Simulation summary

Compound  Space group  Functional  Result
Sr3Au4Al7  C2/m, No. 12  DFT (r2SCAN)  resistivity times mean free path along worst axis 48.4 ×10⁻¹⁶ Ω m²
Ca3Au2Sn  P4/mmm, No. 123  DFT (r2SCAN)  unscreened plasma energy of free electrons 5.89 eV; least unscreened plasma energy over polarisations 4.34 eV; lowest plasmon 11.49 eV; plasmonic quality −ε1/ε2 at 633 nm 1.0; sunlight absorbed by an opaque piece 31 %; daylight through a 10 nm film 45 %
Zr5MnZn4  P4/mmm, No. 123  DFT (r2SCAN)  largest spin moment within a sphere 3.40 μB
CaYPuO6  P-31c, No. 163  DFT (r2SCAN)  magnetisation 0.088 T
TiBr2  P-3m1, No. 164  r2SCAN+U+rVV10  bulk modulus 20 GPa
Au4InBiSb2  I4/mmm, No. 139  DFT (r2SCAN)  mean Bader charge (Au) -0.61 e; mean Bader charge (In) 0.78 e; mean Bader charge (Bi) 0.63 e; mean Bader charge (Sb) 0.52 e
Y2Pd14B5  I41/amd  DFT (r2SCAN)  density 9.89 g/cm³
SrMo4O12  Im-3m, No. 229  r2SCAN+U  energy of formation -2.11 eV/atom
AgNpH2Cl8  P-1  r2SCAN+rVV10  theoretical least direct gap 0.52 eV; theoretical band gap with spin-orbit coupling 0.50 eV
Ba2SrAl  P4/mmm, No. 123  DFT (r2SCAN)  bulk modulus 14 GPa
Mg(HF)2(AsF6)2  P-1, No. 2  r2SCAN+rVV10  nearest neighbours (H–F) 0.96 Å; nearest neighbours (As–F) 1.69 Å; nearest neighbours (Mg–F) 1.98 Å
Ba3WN4  Pbca, No. 61  DFT (r2SCAN)  hole mass (along c) 6.8 m_e; hole mass (along a) 9.9 m_e; hole mass (along b) 17 m_e